Computed values

[HSE06] CaLa3Pt8 [R3m, #160], neutral vacant platinum site (Va_{Pt}) (site 2 of 4), 48-site supercell: density of states within about 0.4 eV of the Fermi level = 0.421 states/eV per atom
[PBEsol] Sr2IrN2 [I4/mmm, #139], neutral vacant strontium site (Va_{Sr}), 25-site supercell: density of states within about 0.4 eV of the Fermi level = 0.514 states/eV per atom
[PBEsol] CsCl-type YAl, neutral vacant aluminum site (Va_{Al}), 32-site supercell: density of states within about 0.4 eV of the Fermi level = 0.492 states/eV per atom
[r2SCAN] VAu3 [Pmmn], W substituting for V, 1 in 8: density of states within about 0.4 eV of the Fermi level = 0.639 states/eV per atom, spin polarisation near the Fermi level = 11.62 %, net spin moment of the cell = 2.914 μB, largest spin moment on one atom = 2.362 μB
[AM05] Ba8SrPt4 [P-1, #2]: density of states within about 0.4 eV of the Fermi level = 0.584 states/eV per atom
[mBEEF] Nb2CN [P3m1]: density of states within about 0.4 eV of the Fermi level = 0.381 states/eV per atom
[AM05] AuAg2Sn [P4/mmm, #123], neutral silver-on-gold antisite defect (Ag_{Au}), 32-site supercell: density of states within about 0.4 eV of the Fermi level = 0.310 states/eV per atom
[PBEsol] Sr2Pd3AgBi4 [P-4m2], neutral O interstitial, 30-atom cell: density of states within about 0.4 eV of the Fermi level = 0.425 states/eV per atom
[HSE06] HfAu6In [C2/m, #12]: density of states within about 0.4 eV of the Fermi level = 0.189 states/eV per atom
[optPBE-vdW] CuAu-type NbIr, cadmium atom occupying a niobium lattice site (Cd_{Nb}), on 1 of 16 sublattice sites: density of states within about 0.4 eV of the Fermi level = 0.841 states/eV per atom
[HSE06] Sr2NiSi3 [Pmm2, #25], copper atom occupying a nickel lattice site (Cu_{Ni}), on 1 of 4 sublattice sites: density of states within about 0.4 eV of the Fermi level = 0.245 states/eV per atom
[PBEsol] Nb2VCN2 [P3m1, #156]: density of states within about 0.4 eV of the Fermi level = 0.439 states/eV per atom
[LDA] LaY4Se5 [R-3m, #166], neutral native selenium interstitial (Se_{i}), 30-site supercell: density of states within about 0.4 eV of the Fermi level = 0.440 states/eV per atom
[vdW-DF2] Ti3InN [Cmmm, #65]: density of states within about 0.4 eV of the Fermi level = 0.714 states/eV per atom
[SOGGA] YRh4Ga2Al [R-3m, #166], neutral aluminum-on-rhodium antisite defect (Al_{Rh}) (14-fold site), 32-site supercell: density of states within about 0.4 eV of the Fermi level = 0.423 states/eV per atom
[LDA] Rb2LiCdF6 [Fm-3m] (remark: doubtful: the average over energy may be far from the value at the Fermi level itself, and can even change the other way): density of states within about 0.4 eV of the Fermi level = 0.561 states/eV per atom
[LDA] Hf2WCr3 [R-3m]: density of states within about 0.4 eV of the Fermi level = 0.652 states/eV per atom
[HSEsol] Mg4Pd9AuP4 [Cm, #8], close dopant pair: density of states within about 0.4 eV of the Fermi level = 0.191 states/eV per atom
[r2SCAN+SOC] RuAgSn4 [Fmmm], Ge substituting for Sn, 1 in 16: density of states within about 0.4 eV of the Fermi level = 0.350 states/eV per atom
[BEEF-vdW] NbVIr2 [P4/mmm, #123]: density of states within about 0.4 eV of the Fermi level = 1.011 states/eV per atom
[HSE06] Sr3TiAl2O9 [P-3m1, #164], neutral vacant strontium site (Va_{Sr}) (site 2 of 2), 45-site supercell: density of states within about 0.4 eV of the Fermi level = 0.456 states/eV per atom
[HSE06] Pd2AgZn [P4/mmm, #123]: density of states within about 0.4 eV of the Fermi level = 0.193 states/eV per atom
[r2SCAN] La2Ni4SbAs3 [P-4m2, #115]: density of states within about 0.4 eV of the Fermi level = 0.522 states/eV per atom
[SOGGA] Nb3MoCo3 [P6mm, #183]: density of states within about 0.4 eV of the Fermi level = 0.998 states/eV per atom